First-principles data

## HfO2 in Pca2_1, no. 29, defect pair of a titanium atom occupying a hafnium lattice site and a zirconium atom occupying a hafnium lattice site, charge +1, spin 1/2, about C1 symmetry, nucleus: Ti with 7 O at 1.88 to 2.27 Å, part of the defect, 2.15 Å from the atom with the most spin
r²SCAN on HSE06 geometries results
remark: transition-metal guests' couplings missed their lab check; a lower, rearranged state exists; the electron may be partly the host's own; the orbital term is left out, and may be large; in a test radical the isotropic part was over 25% off the all-electron value
⁴⁷Ti anisotropic hyperfine coupling b (A∥ = a + 2b): -0.19 MHz